Computed values

## Hf2ZrGeO8 [I-42m]
r2SCAN meta-GGA results
formation energy from the elements: -3.29 eV atom⁻¹

## tellurite (tellurium dioxide)
HSE06+D3 results
formation energy from the elements: -0.99 eV atom⁻¹
observed: formation enthalpy -323 kJ/mol, or -1.12 eV/atom (orthorhombic)